We ran DFT (r2SCAN) on Ni at the Σ5 (001) twist grain boundary in fcc Rh (substituting on the most open Rh site, one solute atom per 0.72 nm²) (remark: this method missed its lab check) and found that its ΔE_seg (bulk Rh substitutional reference, negative = exothermic segregation) is 0.06 eV. We ran DFT (r2SCAN) on Ta at the Rh(111)/α-Al₂O₃(0001) coincidence interface with Al-terminated α-Al₂O₃ (solute in place of Rh, 3.2 Å away from the interface plane, areal density one solute per 0.75 nm², 3:1 cell matching, rotation angle 30°, Al₂O₃ in-plane strains of -2.2% and -2.2%) (remark: not checked against measurements; an idealized interface, with no sites tried inside the Al2O3; the cell's two interfaces act on each other across the thin layer; the host has moments that may be an artifact) and found that its ΔE_seg (bulk Rh substitutional reference, negative = exothermic segregation) is -0.36 eV. When interfacial Zn in the Rh(111)/Si₃N₄(0001) coincidence interface (beta polymorph of Si₃N₄) (solute in place of Rh, 3.3 Å away from the interface plane, areal density one solute per 1.56 nm², 25:3 cell matching, rotation angle 30°, Si₃N₄ in-plane strains of 2% and 2%) is calculated with DFT (r2SCAN) (remark: not checked against measurements; an idealized interface, with no sites tried inside the Si3N4), the ΔE_seg (bulk Rh substitutional reference, negative = exothermic segregation) is -0.29 eV. When Al at the Rh(111)/TiN(111) coincidence interface with N-terminated TiN (solute occupying the most open Rh site, one per 1.00 nm², surface cells matched 16:13, rotated by 13.9°, TiN strained -0.4% and -0.4%) is calculated with DFT (r2SCAN) (remark: not checked against measurements; an idealized interface, with no sites tried inside the TiN), the ΔE_seg (bulk Rh substitutional reference, negative = exothermic segregation) is -0.11 eV.